DFT-r2SCAN run on BiMn2ScO6 (R3), -2.4% biaxial strain in the (0001) plane finished: max. atomic spin moment ms = 4.133 μ_B
DFT-PBE run on SnSiO4 (P-6m2), lattice parameters set to GeSiO4 values finished: avg. NN distance rNN = 1.605 Å, average distance from the Sn site to its 4 nearest neighbors = 1.808 Å